DFT results

When the point defect Se_O in rutile VO₂ (space group P4₂/mnm) (1 in 16) is calculated with r2SCAN, the mean distance between the dopant and its 3 nearest neighbours is 2.448 angstrom.